Simulation summary

ruthenium in P6_3/mmc, #194, Si-F complex (substitutional Si and off-center substitutional F on two Ru sites), 96-site cell, d_pair = 3.64 Å, site-to-site distance 4.27 Å, 3 host neighbors in common, CN(F–Ru) = 3 | DFT (r2SCAN) (remark: this method missed its lab check on indium's pairs in Cu and Ag; may include binding to the vacancy beside F; the interaction reaches far, so further shells and periodic images may matter) | binding energy (positive for attraction): -0.140 eV